Simulation summary

crystal	space group	theory	isotropic shear modulus μ (Hill approximation) [GPa]	Young's modulus E in the Hill approximation [GPa]	second-order elastic constant C11 [GPa]	second-order elastic constant C12 [GPa]	second-order elastic constant C13 [GPa]	second-order elastic constant C33 [GPa]
ScHfIr2	I4/mmm	PET-OMAD-S (machine-learned potential)	70.36	187.6	270.0	113.2	166.8	258.3